Computed values

Task: estimate the PBE result for Al7InN4P4 (Cm, no. 8) (+1% (010) biaxial strain).
Answer: calculated VBM–CBM gap 0.22 eV

Task: estimate the TPSS result for K3P (P63/mmc, no. 194) ([1-100], [0001] shear strain component = +5.4%).
Answer: calculated VBM–CBM gap 0.31 eV

Task: estimate the PBEsol result for KPb2PCl2 (P-6m2, no. 187) (at 2 GPa) (remark: doubtful: the gap is so narrow that the bands may be crossed or inverted).
Answer: calculated VBM–CBM gap 0.11 eV

Task: estimate the rVV10 result for B2NAs (P-6m2, no. 187).
Answer: calculated VBM–CBM gap 0.00 eV

Task: estimate the r²SCAN result for ZrGe2SiSe8 (Imm2) (at 4 GPa).
Answer: calculated VBM–CBM gap 0.00 eV

Q: What does PBE give for GaAl2 (P-3m1) (+1.5% uniaxial strain along [0001])?
A: The calculated VBM–CBM gap is 0.00 eV.

Task: estimate the SCAN result for Mg3As2 (Pn-3m) (+2.4% biaxial strain in the (001) plane, other dimensions held).
Answer: calculated VBM–CBM gap 0.89 eV
Experimentally, unstrained Mg3As2 (cubic, Ia-3) has a band gap of 2.6 eV.

Q: What does HSE06@PBE give for Mg4S2SeTe (Cmmm, no. 65)?
A: The calculated VBM–CBM gap is 1.77 eV.

Q: What does PBEsol give for Hf2N2S (P63/mmc) (-1.5% biaxial strain in the (0001) plane)?
A: The calculated VBM–CBM gap is 0.81 eV.

Task: estimate the HSE06 result for WVS3Se (P3m1, no. 156).
Answer: calculated VBM–CBM gap 0.00 eV

Q: What does HSE06@PBE give for Li6NI3 (I4/m, no. 87)?
A: The calculated VBM–CBM gap is 3.61 eV.

Task: estimate the LDA result for FeNiAgPb (P4mm, no. 99).
Answer: calculated VBM–CBM gap 0.00 eV